PET-OMat-S (machine-learned potential) predicts that monoclinic BiLaRb₂Te₄ [#10] (external pressure of 1 GPa) has a volume of 39 Å³ per atom.